First-principles data

wurtzite ZnO [P6_3mc, No. 186], V(O)-N(O) complex, charge 0, spin 1/2, about Cs symmetry, nucleus: O with 4 Zn at 1.97 to 1.99 Å, 3.78 Å from the atom with the most spin / DD-PBE0 on HSE06 geometries (remark: this charge is never the stable one) / isotropic hyperfine interaction with the oxygen-17 nucleus: -20.4 MHz / anisotropic ¹⁷O hyperfine coupling constant b (A∥ = a + 2b): -4.21 MHz / ¹⁷O C_Q: -0.62 MHz / local spin population from Voronoi analysis: 0.027 electrons
Ca-doped antipolar orthorhombic Pbca Hf0.5Zr0.5O2 with 3.12% Ca on the cation sites and 1.56% charge-compensating O vacancies on the O sites, film constrained in plane to the (111) net of the polar phase, biaxially strained by +3%, own lowest-energy orientation, alloy modeled by one Zr16Hf15CaO63 SQS / r2SCAN+rVV10 (remark: not checked against measurements) / calculated band gap (counting any defect levels): 4.3 eV
an O vacancy near the interface of amorphous SiO2 on amorphous InGaZnO4, 6.3 Å into the amorphous InGaZnO4 from interface 2, total charge +1, reaction: H in the O vacancy → the vacancy + H on a nearby anion / DFT-r2SCAN (remark: one path at one site in one model; only H's modes are counted; not checked against measurements) / ZPE correction to E_a,fwd with ordinary hydrogen (protium): -0.058 eV / ZPE correction to the forward barrier (D): -0.041 eV / ZPVE correction to the reverse reaction barrier with H: -0.184 eV / ΔZPE of the reverse barrier with deuterium: -0.130 eV / reaction ZPE change, products minus reactants, with ¹H: 0.126 eV / ΔE_ZPE (reaction, D): 0.089 eV
vacuum-separated HfO2 (112) slab containing 8 cation planes and constructed from the tetragonal structure (space group P42/nmc), hkl in the 3.6 × 3.6 × 5.2 Å cell setting, 2×1 surface supercell, pristine surfaces / r2SCAN+rVV10 (remark: not checked against measurements; it may have no barrier to the lower form; only metastable) / mean d(M–O_2c) at the surface: 2.02 angstrom / average Bader charge of surface O_2c: -1.26 e / mean d(M–O_3c) at the surface: 2.10 angstrom / average Bader charge of surface O_3c: -1.31 e
a-InGaZnO (In:Ga:Zn = 1:1:4) with one O atom replaced by F, oxygen site, original nearest neighbors: Ga 1.82 Å, Zn 1.90 Å, Zn 1.94 Å / HSE06 (relaxed in HSE06) (remark: a learned potential made the glass; not checked against measurements; one site in one model) / transition level ε(+/-) measured down from the CBM: -0.35 eV
pair of neutral He and Se atoms in vacuum, lowest-lying electronic state obtained / scalar-relativistic r2SCAN / energy separation of the two lowest-lying electronic configurations found at an internuclear distance of 1.6 Å: 0.70 eV / energy separation of the two lowest-lying electronic configurations found at an internuclear distance of 1.8 Å: 0.32 eV / energy separation of the two lowest-lying electronic configurations found at an internuclear distance of 2 Å: 0.86 eV / energy separation of the two lowest-lying electronic configurations found at an internuclear distance of 2.2 Å: 0.50 eV / energy separation of the two lowest-lying electronic configurations found at an internuclear distance of 2.4 Å: 0.29 eV / energy separation of the two lowest-lying electronic configurations found at an internuclear distance of 2.6 Å: 0.16 eV
Cu [Fm-3m, No. 225], Ag-Cl pair (Ag on Cu's site and Cl on Cu's site), 108-site cell, d_pair = 3.50 Å, site-to-site distance 3.57 Å, 4 host neighbors in common / DFT-r2SCAN (remark: this method missed its lab check on indium's pairs in Cu and Ag) / binding energy (positive for attraction): 0.054 eV
rock-salt AlN co-doped with 12.5 at.% Zn and 12.5 at.% Si (cation basis), 0 GPa, Al36Zn6Si6N48 quasirandom supercell, single configuration / DFT-PBEsol (remark: not checked against measurements) / a lattice parameter: 4.061 angstrom
Si–N bond cleavage by aqueous OH⁻ in the silicon nitride cluster model Si(OH)3-N(SiH3)2, 3 additional explicit water molecules, 1 M etchant, associative mechanism / r2SCAN-D4/SMD//B3LYP-D4 (remark: this method missed its lab check) / reactant-complex free energy at 25 °C, referenced to the free reactants: -24.9 kJ mol⁻¹ / Gibbs energy of activation for TS1 measured from the separated reactants (Si-O formation and H transfer, 25 °C): 41.6 kJ mol⁻¹ / Gibbs free energy of the intermediate (adduct) relative to the separated reactants at 25 °C: 14.8 kJ mol⁻¹ / free-energy change from the separated reactants to the second transition state (Si–N bond scission accompanied by hydrogen transfer) at 25 °C: 46.2 kJ mol⁻¹ / ΔG of the product complex vs. separated reactants (25 °C): -42.3 kJ mol⁻¹
gaseous RhOCl, name: chlorooxorhodium / r2SCAN-D4//ωB97X-D3(BJ) (remark: the singlet is spin-contaminated, so the true gap is probably about twice this) / electronic energy difference (singlet minus triplet): 0.19 eV
HfSi [Pnma, No. 62], Hf on Si's site paired with one Si vacancy / DFT-r2SCAN (remark: not checked against measurements; uses lower magnetic states in which it wasn't relaxed) / ΔV_m (b axis): 5.3 Å3 / harmonic transition state theory (hTST) attempt frequency for jumps along b: 3.7 THz / magnitude of the imaginary frequency at the saddle point along b: 1.2 THz
a-Si3N4 slab terminated by NH2 (4.3 nm⁻²) and NH (4.3 nm⁻²), tetrakis(dimethylamido)hafnium adsorbed on a full inhibitor layer of CF3COOH (bound by CF3COOH + NH2* → C2O2F3* + NH3; 3.4 per nm²), less one molecule per cell,, 1.16 nm² surface unit cell / r2SCAN+rVV10 (remark: one patch of a glass that a learned potential made; the slab has a lower form) / nearest molecule-to-surface H-H distance: 2.02 angstrom / height of the precursor's Hf relative to the undisturbed layer's topmost non-H atom: 0.7 angstrom / net QTAIM (Bader) charge of the adsorbed species: 0.05 e
amorphous InGaZnO4 of low density (4.75 g/cm³), In atom (neighbours O at 2.10, 2.14, 2.15, 2.20, 2.24 and 2.42 Å; nearest metal In at 3.15 Å; 2.69 Å from the defect) at interstitial H (charge +1; as a hydroxyl; nearest metals In at 2.6 Å, In at 2.7 Å, Zn at 3.0 Å, Zn at 3.6 Å and Zn at 3.8 Å) / r2SCAN ΔSCF (remark: not checked against measurements; a learned potential made the glass; without the cell's charged background, about 0.2 eV higher per unit of positive charge) / In 3d binding energy relative to the average for indium in the defect-free film: 0.34 eV
subsurface interstitial H under the Si-terminated tetragonal MoSi2(112) surface, the most weakly bound atom of an adsorbed layer of 9.7 H atoms/nm² (8 per cell), with the others left on the surface, most stable site up to 2.15 Å deep / RPBE on rescaled rev-vdW-DF2 geometries (remark: the same calculation in rev-vdW-DF2 missed its lab check on pure metals) / relative energy vs. surface H: 1.08 eV
the aqueous half-reaction [Ru(C3H4N2)(H2O)5]³⁺ + e⁻ ⇌ [Ru(C3H4N2)(H2O)5]²⁺, ligand, in any protonation state: imidazole / PBE0-D3(BJ)/SMD//B3LYP-D4 with no outer waters and a literature proton hydration energy (remark: the same calculation in ωB97M-V/SMD missed its lab check; the method's mean absolute error on like measurements is 0.38 V) / standard reduction potential E° versus the standard hydrogen electrode: 0.67 V
Pt adatom on a free-standing 1H-MoSe2 monolayer with two neighbouring V_Se2 column vacancies, top and bottom Se missing in each / RPBE on r2SCAN+rVV10 geometries (remark: not checked against measurements; leaving the opening costs more) / ΔE‡ for passage through the sheet, relative to the landing site: 0.28 eV